DFT results

[ωB97X-D3(BJ)] protonolysis reaction TiH₃Br(g) + H₂(g) → TiH₄(g) + HBr(g): distance between the Ti and Br atoms of the reacting bond in the first reactant = 2.31 angstrom, Mayer bond order in reactant 1 of the Ti–Br bond involved in the reaction = 1.13, q_Hirshfeld(Ti) in the first reactant = 0.49 e, H-H bond length (reacting bond, second reactant) = 0.76 angstrom, Mayer bond order for the H-H bond of the second reactant that undergoes reaction = 1.00
[ωB97X-D3(BJ)] the gas-phase ligand exchange TiBr4 + Ga(CH3)3 → Ti(CH3)Br3 + Ga(CH3)2Br: distance between the Ti and Br atoms of the reacting bond in the first reactant = 2.30 angstrom, Mayer bond order in reactant 1 of the Ti–Br bond involved in the reaction = 1.24, q_Hirshfeld(Ti) in the first reactant = 0.30 e, r(Ga-C) for the reacting bond of reactant 2 = 1.97 angstrom, Mayer bond order (MBO) of the reactive Ga–C bond in the second reactant = 1.03, q(Ga) (Hirshfeld, second reactant) = 0.52 e
[ωB97X-D3(BJ)] protonolysis reaction TiHBr₃(g) + H₂(g) → TiH₂Br₂(g) + HBr(g): distance between the Ti and Br atoms of the reacting bond in the first reactant = 2.30 angstrom, Mayer bond order in reactant 1 of the Ti–Br bond involved in the reaction = 1.20, q_Hirshfeld(Ti) in the first reactant = 0.34 e, H-H bond length (reacting bond, second reactant) = 0.76 angstrom, Mayer bond order for the H-H bond of the second reactant that undergoes reaction = 1.00